Computed values

DFT (LDA) gives a parallel-aligned WS$_2$ bilayer undergoing in-plane interlayer translation from AbA BcB to AbA CaC registry (out-of-plane pressure of 8 GPa, stacking labeled bottom to top, anions in uppercase) (remark: not checked against measurements) a 2D elastic constant C11 of one layer of 158.4 N/m and a 2D elastic constant C12 of one layer of 32.1 N/m.

r2SCAN+rVV10 gives a parallel bilayer of WSi2N4 sliding from AbBcBbA BcCaCcB to AbBcBbA CaAbAaC stacking (registry given bottom first, anions in caps) (remark: not checked against measurements) a 2D elastic constant C11 of one layer of 601.3 N/m and a 2D elastic constant C12 of one layer of 168.4 N/m.

r2SCAN+rVV10 predicts that a two-layer H-MoTe$_2$ slab in parallel orientation shearing from AbA-BcB to AbA-CaC stacking order (out-of-plane pressure of 0.5 GPa, stacking labeled bottom to top, anions in uppercase) (remark: not checked against measurements) has a 2D elastic constant C11 of one layer of 90.9 N/m and a 2D elastic constant C12 of one layer of 20.8 N/m.

r2SCAN+rVV10 gives a ZrSe$_2$ bilayer with antiparallel layers shifting laterally from AbC AcB to AbC BaC stacking order (out-of-plane pressure of 8 GPa, stacking labeled bottom to top, anions in uppercase) (remark: not checked against measurements) a 2D elastic constant C11 of one layer of 72.7 N/m and a 2D elastic constant C12 of one layer of 13.8 N/m.

DFT (LDA) gives a PtSe$_2$ bilayer with antiparallel layers shifting laterally from AbC AcB to AbC BaC stacking order (out-of-plane pressure of 2 GPa, stacking labeled bottom to top, anions in uppercase) (remark: not checked against measurements) a 2D elastic constant C11 of one layer of 75.3 N/m and a 2D elastic constant C12 of one layer of 20.8 N/m.

DFT (LDA) gives a HfSe$_2$ bilayer with antiparallel layers shifting laterally from AbC AcB to AbC BaC stacking order (out-of-plane pressure of 2 GPa, stacking labeled bottom to top, anions in uppercase) (remark: not checked against measurements) a 2D elastic constant C11 of one layer of 75.6 N/m and a 2D elastic constant C12 of one layer of 14.1 N/m.

DFT (LDA) predicts that a parallel-aligned WSe$_2$ bilayer undergoing in-plane interlayer translation from AbA BcB to AbA CaC registry (out-of-plane pressure of 8 GPa, stacking labeled bottom to top, anions in uppercase) (remark: not checked against measurements) has a 2D elastic constant C11 of one layer of 133.7 N/m and a 2D elastic constant C12 of one layer of 23.4 N/m.

rev-vdW-DF2 gives an α-In$_2$Se$_3$/α-In$_2$Se$_3$ bilayer (top layer fourfold side down, bottom layer fourfold side up) undergoing interlayer translation from AcBbA BcCaB to AcBbA CaAbC (biaxial strain of +1%, stacking sequence read from the bottom up, capital letters denote anions) (remark: not checked against measurements) a 2D elastic constant C11 of one layer of 61.9 N/m and a 2D elastic constant C12 of one layer of 23.3 N/m.